Simulation summary

Calculations on BaSrGeSi3 in Pnma (start: r²SCAN) with GW (G₀W₀@r²SCAN) yield a computed band gap of 1.31 eV. Calculations on LiMg2Ni3Al2 intermetallic in P4/mmm with DFT (r2SCAN) yield a computed band gap of 0.00 eV. With DFT (r2SCAN), we obtain for BaLaGaTaN3 in Cmcm a computed band gap of 0.00 eV. With hybrid DFT (HSE06), we obtain for CuScSi2O6 in C2/c a computed band gap of 3.71 eV. Calculations on sinoite (Si2ON2) with DFT (r2SCAN) yield a computed band gap of 5.61 eV. Calculations on CdTe (cadmium telluride) in Pm-3n with hybrid DFT (HSE06) yield a computed band gap of 1.53 eV. In experiments on CdTe (phase not stated), the band gap is 1.5 eV (rounded value). With hybrid DFT (HSE06), we obtain for NaBa2La(CN2)4 in P422 a computed band gap of 3.10 eV. With DD-r²SCANH with spin-orbit coupling, we obtain for SrMgCdP2 in P21/m a computed band gap of 2.11 eV. With r²SCAN+rVV10, we obtain for Cs3RbH2 in R-3m a computed band gap of 0.00 eV. Calculations on RbNa2Al4Ti6N13 in P3m1 with hybrid DFT (HSE06) yield a computed band gap of 0.00 eV. Calculations on Hg3ZnF4 in P21/c with r²SCAN+rVV10 yield a computed band gap of 1.96 eV. Calculations on ScGaO3 in P63/mmc with hybrid DFT (HSE06) yield a computed band gap of 4.70 eV. With r²SCAN+U, we obtain for CuCo7(TeO4)(SO4)7 in P1 a computed band gap of 1.21 eV. Calculations on BiIn2S4 (bismuth indium sulfide) in Imma with hybrid DFT (HSE06) yield a computed band gap of 0.00 eV. Calculations on Cs8Hf2Zr2Ti11GeO35Te in P1 with G0W0 with spin-orbit coupling yield a computed band gap of 4.70 eV. With DFT (r2SCAN), we obtain for Ba2OsO6 (barium osmium oxide) in Fm-3m a computed band gap of 1.38 eV.